Compound; Space group; Case; Theory; Remark; Surface energy [J/m2]
(11-20) PtBaTeO6 surface; P312; 7.9 Å film; optPBE-vdW; doubtful: it includes the strain energy of another functional's geometry; 1.41